Simulation summary

According to r2SCAN+rVV10 with HSE06 band edges, P42/mnm MgF2(100) on F-43m ZnSe(100) has a valence band step from ZnSe to MgF2 of -6.20 eV and a conduction band step from ZnSe to MgF2 of 1.09 eV.
According to r2SCAN+rVV10 with dielectric-dependent hybrid r2SCAN band edges, I-42d ZnGeP2(101) on I-42d CuInS2(101), fit 2 (remark: this method missed its lab check) has a valence band step from CuInS2 to ZnGeP2 of 0.27 eV and a conduction band step from CuInS2 to ZnGeP2 of 0.99 eV.
According to r2SCAN+rVV10 with HSE06 band edges, monoclinic MgWO4 (010) on an orthorhombic Ge2ON2 (010) substrate has a valence band step from Ge2ON2 to MgWO4 of -1.77 eV and a conduction band step from Ge2ON2 to MgWO4 of -1.42 eV.
According to HSE06, cubic BP (111)A on a SiC (111)B (F-43m) substrate, fit 3 (remark: not checked against measurements) has a valence band step from SiC to BP of 1.96 eV and a conduction band step from SiC to BP of 1.70 eV.
At the r2SCAN+rVV10 with dielectric-dependent hybrid r2SCAN band edges level, I-42d MgGeP2(110) on I-42d AgAlSe2(110), fit 2 (remark: this method missed its lab check) shows a valence band step from AgAlSe2 to MgGeP2 of 0.50 eV and a conduction band step from AgAlSe2 to MgGeP2 of -0.02 eV.
According to r2SCAN+rVV10, F-43m GaAs(110) on P-4m2 AlGaAs2(100) [zincblende (110)] (remark: not checked against measurements) has a valence band step from AlGaAs2 to GaAs of 0.26 eV and a conduction band step from AlGaAs2 to GaAs of -0.19 eV. In experiments on the interface of GaAs with Ga0.5Al0.5As, the valence band offset is 210 meV (GaAs's edge is the higher, deduced from modulation-doped p-channel heterojunction).
According to r2SCAN+rVV10 with HSE06 band edges, F-43m ZnS(110) on Fd-3m Si(110) has a valence band step from Si to ZnS of -1.61 eV. When the interface of Si with ZnS is measured, the valence band offset is 0.7 eV (in size, (111) face).
At the r2SCAN+rVV10 with HSE06 band edges level, tetragonal Sr3SiO5 (101) on a hexagonal InN (0001)A substrate shows a valence band step from InN to Sr3SiO5 of -0.63 eV and a conduction band step from InN to Sr3SiO5 of 4.30 eV.